| Crystal | Symmetry | Theory | Result |
|---|---|---|---|
| silver iron fluoride (Ag3FeF8) | #1 | r2SCAN+U | electron effective mass along the c axis 0.78 m_0; conduction-band effective mass along the [1−10] axis 7.5 m_0 |
| C20H20AgF6N4Sb | #82 | r2SCAN+rVV10 | electron effective mass in the ab plane 4.3 m_0; electron effective mass along the c axis 1.6 m_0 |